With r2SCAN+rVV10, we obtain for a film of cubic VN(100) on vacancy-ordered double perovskite Cs$_{2}$ZrCl$_{6}$(100) a minimum atom–atom distance between film and substrate of 3.13 Å and an interfacial dipole shift of 0.578 eV.

Calculations on a film of cubic PbTiO$_{3}$(100) on orthorhombic Bi$_{2}$SiO$_{5}$(100) with r2SCAN+rVV10 yield a minimum atom–atom distance between film and substrate of 1.96 Å and an interfacial dipole shift of 1.25 eV.

With r2SCAN+rVV10, we obtain for a film of α-W(110) on M'-GdTaO$_{4}$(010) a minimum atom–atom distance between film and substrate of 2.11 Å and an interfacial dipole shift of 1.22 eV.

With r2SCAN+rVV10, we obtain for a film of tetragonal MoSi$_{2}$(110) on orthorhombic Sn$_{2}$S$_{3}$(001) a minimum atom–atom distance between film and substrate of 2.42 Å and an interfacial dipole shift of -0.586 eV.